{"compound": "tetragonal AuCo₂V₂ (1 0 0) surface", "space_group": "P4/mbm", "system": "6.8 Å film", "method": "GGA-PBEsol", "spin polarisation near the Fermi level [%]": 23.47, "largest spin moment on one atom [μB]": 0.723}
{"compound": "tetragonal AuCs₂H₅ (1 0 0) surface", "space_group": "I4mm", "system": "15.5 Å film", "method": "r²SCAN", "ionization potential [eV]": 3.21}
{"compound": "monoclinic Cu₂MgSiSe₃Te (0 1 0) surface", "space_group": "Cm", "system": "4.1 Å film", "method": "HSE", "surface energy [J/m²]": 0.37}
{"compound": "orthorhombic SnGe₇", "space_group": "Imm2", "method": "DFT-LDA", "density of states within about 0.4 eV of the Fermi level [states/eV per atom]": 0.072}
{"compound": "Ba3Zn2Ge4", "space_group": "C2/m", "system": "(110) surface, 8.2 Å film", "method": "GGA-PBEsol", "surface energy [J/m²]": 0.74}
{"compound": "monoclinic magnesium metavanadate (0 0 1) surface", "space_group": "C2/c", "system": "5.4 Å film", "method": "PBEsol+U", "electron affinity [eV]": 4.28}
{"compound": "orthorhombic PdV (1 0 0) surface", "space_group": "Pnma", "system": "4.6 Å film", "method": "HSE", "calculated band gap [eV]": 0.00}
{"compound": "triclinic Pt₃La₃Ge", "space_group": "P1̄", "system": "neutral Ge vacancy, 28-atom cell", "method": "GGA-PBEsol", "density of states within about 0.4 eV of the Fermi level [states/eV per atom]": 0.732}
{"compound": "monoclinic Hg₂AgPd₄Ta₂", "space_group": "C2/m", "method": "mBEEF", "remark": "doubtful: it includes the strain energy of another functional's geometry", "formation energy [eV per atom]": -0.09}
{"compound": "hexagonal Sn₃Pd₂Y₃ (101̄0) surface", "space_group": "P6̄2m", "system": "19.6 Å film", "method": "DFT-LDA", "remark": "doubtful: it includes the strain energy of another functional's geometry", "surface energy [J/m²]": 1.51}
{"compound": "Cu3Au-type Pt₃Mn", "method": "r²SCAN", "remark": "doubtful", "spin polarisation near the Fermi level [%]": 11.28}
{"compound": "zinc-blende aluminum monophosphide", "method": "r²SCAN", "mean electronic relative permittivity": 7.326, "long-wavelength refractive index (mean over directions)": 2.707, "birefringence (extraordinary less ordinary index)": 0.000, "lab value": "electronic permittivity = 7.54, refractive index = 3.03 (near the band-gap wavelength)"}